## CrMoV2 (Fm-3m, cubic), (110)-oriented surface, d_slab = 12.6 Å
HSE06 results
work function: 4.78 eV

## L21 AlMnRh2, (110)-oriented surface, d_slab = 4.2 Å
LDA results
work function: 4.81 eV

## Mg4Sn3Zn (P4/mmm, tetragonal), (110)-oriented surface, d_slab = 9.1 Å
r²SCAN+D3(BJ)-ATM results
work function: 3.75 eV

## Ca2In3Pd2, slab cut parallel to the (110) plane, slab thickness of about 8 Å, indexed in the ordered cell, Ca atoms nearest the surface replaced with Sr
PBEsol results
work function: 2.77 eV

## AgO8Pd4 (C2/m, monoclinic), (110)-oriented surface, d_slab = 15.6 Å
r²SCAN+rVV10 results
work function: 6.57 eV

## IrMgNiSc (F-43m, cubic), (110)-oriented surface, d_slab = 8.8 Å
PBEsol results
work function: 3.97 eV

## Al4Co2Rh (R-3m, rhombohedral), (10-11)-oriented surface, d_slab = 10.4 Å
HSE12 results
remark: doubtful
work function: 3.94 eV

## Ta3WRu2 (P4/mmm), (101) surface, 9.0 Å film
HSE06 results
work function: 4.25 eV

## SnTe5 (P2/m, monoclinic), (100)-oriented surface, d_slab = 21.9 Å
PBEsol results
work function: 5.04 eV

## GaRh3 (Pm-3m, cubic), (111)-oriented surface, d_slab = 13.1 Å
PBEsol results
work function: 5.04 eV

## AgCu7 (P4/mmm, tetragonal), (110)-oriented surface, d_slab = 7.4 Å
r²SCAN+D3(BJ) results
work function: 4.46 eV

## AlCoIrMg (F-43m, cubic), (110)-oriented surface, d_slab = 8.4 Å
r²SCAN results
remark: doubtful
work function: 4.27 eV